Computed values

Calculations on CrBaP$_2$O$_7$ (space group P$\bar{1}$) with r2SCAN+U yield a B/G ratio of 2.44, a longitudinal wave velocity of 4.75 km/s, a shear-wave speed c$_s$ of 2.45 km/s, an average sound velocity of 2.74 km/s, a Debye temperature of 345 K and a κ$_L$,min of 0.96 W/m-K. Calculations on C$_{12}$H$_{12}$F$_6$N$_4$Si (space group P$\bar{1}$) with r2SCAN+rVV10 yield a B/G ratio of 3.12, a longitudinal wave velocity of 4.63 km/s, a shear-wave speed c$_s$ of 2.20 km/s, an average sound velocity of 2.47 km/s, a Debye temperature of 355 K and a κ$_L$,min of 1.2 W/m-K. Calculations on NiB$_2$O$_4$ (space group C2/c) with r2SCAN+U yield a B/G ratio of 1.69, a longitudinal wave velocity of 9.20 km/s, a shear-wave speed c$_s$ of 5.29 km/s, an average sound velocity of 5.88 km/s, a Debye temperature of 887 K and a κ$_L$,min of 2.8 W/m-K. Calculations on PdRhNb$_6$ (space group I4/mmm) with r²SCAN (remark: metallic, and in good metals electrons carry most of the heat) yield a B/G ratio of 4.80, a longitudinal wave velocity of 5.16 km/s, a shear-wave speed c$_s$ of 2.08 km/s, an average sound velocity of 2.36 km/s, a Debye temperature of 273 K and a κ$_L$,min of 0.78 W/m-K. With r²SCAN, we obtain for GaCuGeS$_4$ (space group I$\bar{4}$) a B/G ratio of 1.56, a longitudinal wave velocity of 4.97 km/s, a shear-wave speed c$_s$ of 2.92 km/s, an average sound velocity of 3.24 km/s, a Debye temperature of 354 K and a κ$_L$,min of 0.81 W/m-K. Calculations on Sr2AlSbTe5 (space group Cmc21) with r2SCAN+rVV10 yield a B/G ratio of 2.05, a longitudinal wave velocity of 3.34 km/s, a shear-wave speed c$_s$ of 1.82 km/s, an average sound velocity of 2.03 km/s, a Debye temperature of 188 K and a κ$_L$,min of 0.38 W/m-K. With r²SCAN, we obtain for WMgO$_4$ (space group P2/c) a B/G ratio of 3.07, a longitudinal wave velocity of 5.52 km/s, a shear-wave speed c$_s$ of 2.63 km/s, an average sound velocity of 2.96 km/s, a Debye temperature of 383 K and a κ$_L$,min of 1.1 W/m-K. Calculations on ScMg2Ag (space group Cmcm) with r²SCAN (remark: metallic, and in good metals electrons carry most of the heat) yield a B/G ratio of 2.43, a longitudinal wave velocity of 4.81 km/s, a shear-wave speed c$_s$ of 2.48 km/s, an average sound velocity of 2.78 km/s, a Debye temperature of 299 K and a κ$_L$,min of 0.71 W/m-K.